r2SCAN+U gives Ni6O7 (P-1) (300 K) a median mean free path Λ of thermal energy carriers of 47 nm, a thermal-conductivity-weighted median phonon group velocity of 3.7 km/s and a median lifetime of the phonons responsible for heat conduction of 12 ps. r2SCAN+rVV10 gives GeSb2Te4 (GST124) (R3m) (300 K) a median mean free path Λ of thermal energy carriers of 11 nm, a thermal-conductivity-weighted median phonon group velocity of 1.3 km/s and a median lifetime of the phonons responsible for heat conduction of 8.1 ps.